Computed values

bare Mo(110), reaction MoCl5 → MoCl4* + Cl* at a full inhibitor layer of pentanenitrile (bound by BuCN → C5H8N* + ½ H2; 2.6 per nm²), 1.54 nm² cell by r2SCAN+rVV10 (remark: not checked against measurements; other bonds change too) => reaction energy before product desorption, relative to the separated reactants -2.46 eV